{"formula": "Mn3CuZn4", "sg": "Cmmm", "case": "+3.6% shear strain between [010] and [001]", "xc": "PET-OMat-S (machine-learned potential)", "strain energy Es [meV atom⁻¹]": 2.706, "τ [GPa]": 1.782}
{"formula": "trigonal PbSi5C6", "sg": "P3m1", "case": "-3.6% (0001) biaxial strain, out-of-plane dimension fixed", "xc": "GFN1-xTB (tight binding)", "strain energy Es [meV atom⁻¹]": 50.44, "mean in-plane normal stress in the tension-positive convention [GPa]": -19.95}
{"formula": "orthorhombic SiO2", "sg": "C2221", "case": "-2% biaxial strain parallel to (001)", "xc": "DFT (r2SCAN)", "strain energy Es [meV atom⁻¹]": 3.142, "mean in-plane normal stress in the tension-positive convention [GPa]": -1.356}
{"formula": "orthorhombic ordered Sc0.8In0.2N", "sg": "Immm", "case": "-1.5% biaxial strain parallel to (001)", "xc": "DFT (r2SCAN)", "strain energy Es [meV atom⁻¹]": 8.235, "mean in-plane normal stress in the tension-positive convention [GPa]": -7.298}
{"formula": "ordered MoS0.5Se1.5", "case": "two-dimensional crystal, εxx = +3.2%, other strain components zero, x ∥ shortest lattice vector", "xc": "DFT (LDA)", "strain energy Es [meV atom⁻¹]": 11.33, "2D uniaxial stress σ (positive in tension) [N/m]": 3.623}
{"formula": "cubic SrTiO3", "sg": "Pm-3m", "case": "under uniaxial strain of -3% in the [001] direction", "xc": "DFT-PBEsol", "strain energy Es [meV atom⁻¹]": 11.43, "applied uniaxial stress (σ > 0 for tension) [GPa]": -10.52}
{"formula": "NaLi2H3", "sg": "P-3m1", "case": "-2% uniaxial strain along [11-20]", "xc": "DFT-PBE", "strain energy Es [meV atom⁻¹]": 0.845, "applied uniaxial stress (σ > 0 for tension) [GPa]": -1.381}
{"formula": "rhombohedral Bi8Te9", "sg": "R-3m", "case": "+2.25% (0001) biaxial strain, out-of-plane dimension fixed", "xc": "PBE+D4", "strain energy Es [meV atom⁻¹]": 10.31, "mean in-plane normal stress in the tension-positive convention [GPa]": 2.021}
{"formula": "hexagonal KZnP", "sg": "P63/mmc", "case": "+2% biaxial strain parallel to (0001)", "xc": "revPBE", "strain energy Es [meV atom⁻¹]": 7.425, "mean in-plane normal stress in the tension-positive convention [GPa]": 2.259}
{"formula": "VSe2", "case": "sheet, +0.5% uniaxial strain along a shortest lattice vector", "xc": "DFT-PBEsol", "remark": "not the ground state", "strain energy Es [meV atom⁻¹]": 0.152, "2D uniaxial stress σ (positive in tension) [N/m]": 0.395}
{"formula": "monoclinic ordered MoS1.5Se0.25Te0.25", "sg": "Pm", "case": "+2.25% [010]/[001] shear strain", "xc": "PET-MAD-S 1.6+D3(BJ) (machine-learned potential)", "strain energy Es [meV atom⁻¹]": 0.495, "τ [GPa]": 0.321}
{"formula": "orthorhombic ordered W0.75Mo0.25S2", "sg": "Imm2", "case": "-4.5% axial strain along [100] at fixed cross-section", "xc": "PBE+D3(BJ)", "strain energy Es [meV atom⁻¹]": 31.33, "applied uniaxial stress (σ > 0 for tension) [GPa]": -13.44}